First-principles data

According to r2SCAN, an O vacancy with 2 Al in place of Hf and Zr beside it near the interface of orthorhombic Hf0.5Zr0.5O2(100) on amorphous SiO2 (0.3 Å from interface 1, on the orthorhombic Hf0.5Zr0.5O2 side) (remark: one site in one model; not checked against measurements) has a passivation reaction energy (negative if exothermic) exchanging atoms with fcc Al, hcp Hf and hcp Zr (Fermi level at mid-gap of orthorhombic Hf0.5Zr0.5O2) of 4.09 eV.
At the CCSD(T)//ωB97X-D3(BJ) level, the gas-phase ion-pair formation e⁻ + CF3COMe → CH3C(O)CF2⁺ + F⁻ + e⁻ (parent molecule: 1,1,1-trifluoroacetone) (remark: not checked against measurements) shows a minimum energy thermochemically required for the reaction at 0 K of 10.35 eV.